Calculated properties

formula, system, functional, remark, result
Ru(0001) (clean surface), "reaction Hf(OtBu)4 → C16H35HfO4* + H* (by C-H scission; Hf(OtBu)4 = tetrakis(tert-butoxo)hafnium) at a full inhibitor layer of acetic acid (bound by AcOH → C2H3O2* + ½ H2; 7.6 per nm²), cell footprint 1.57 nm²", optB88-vdW//r²SCAN+rVV10, "not checked against measurements; from a constrained structure, not a true saddle; the inhibitors move aside, over an unknown barrier", "energy of the transition state with respect to the separated reactants 4.00 eV; barrier height measured from the adsorbed state 5.02 eV; inhibitor-induced shift in transition-state energy (inhibited minus uninhibited surface, each at its best site) 5.72 eV"
amorphous RuO2 film on Ru(0001) bearing 3.8 OH/nm² (model of the native oxide on Ru), "reaction MoCl5 → MoCl4* + Cl*, cell footprint 1.57 nm²", optB88-vdW//r²SCAN+rVV10, r2SCAN+rVV10 missed its lab check on barriers; a lower path may exist; its electronic state is in doubt; one patch of a glass that a learned potential made; other bonds change too, energy of the transition state with respect to the separated reactants -1.99 eV
amorphous Si3N4 with 4.3×10¹⁴ cm⁻² NH2 and 4.3×10¹⁴ cm⁻² NH, "reaction [C11H19O2]* + Mo(CO)6 → [C11H19O2]Mo(CO)5* + CO at a full inhibitor layer of 2,2,6,6-tetramethyl-3,5-heptanedione (enol) (bound by Hthd + NH2* → C11H19O2* + NH3; 1.7 per nm²), less one molecule per cell,, cell footprint 1.16 nm²", HSE06-D3(BJ)//r²SCAN+rVV10, not checked against measurements; its edge-sharing tetrahedra may be unusually reactive; one patch of a glass that a learned potential made; the reference layer relaxed to a lower form; the slab has a lower form, energy of the transition state with respect to the separated reactants 1.04 eV; barrier height measured from the adsorbed state 1.79 eV; energy of the adsorbed products relative to the separated reactants 0.36 eV; ΔE_rxn (separated reactants → separated products) 0.71 eV
a-Al2O3 slab with 7.2 surface OH per nm², "reaction O-H* + MoO2Cl2 → O-MoO2Cl* + HCl at a full inhibitor layer of hexamethyldisilazane (bound by SiMe3(NHSiMe3) + H* → SiC3H9* + SiC3H11N; 2.7 per nm²), cell footprint 1.11 nm²", optB88-vdW//r²SCAN+rVV10, "not checked against measurements; from a constrained structure, not a true saddle; one patch of a glass that a learned potential made; the products lie above the transition state; the slab has a lower form", energy of the transition state with respect to the separated reactants -0.11 eV